Compound	Space group	Theory	Fermi-level DOS projected onto Ca 3d orbitals (per eV per Ca atom)	Fermi-level DOS projected onto Ir 5d orbitals (per eV per Ir atom)	Fermi-level DOS projected onto Zn 3d orbitals (per eV per Zn atom)	Fermi-level DOS projected onto Ga 4s orbitals (per eV per Ga atom)	Fermi-level DOS projected onto Ga 4p orbitals (per eV per Ga atom)
Ca2IrZn3Ga4	P-4m2	r2SCAN	0.39	0.67	0.014	0.050	0.40